Zn2CdMgO4 (I-42m)
functional: r2SCAN
percent a-axis strain at 1% volumetric strain: 0.27
percent change in lattice parameter c per 1% change in volume: 0.47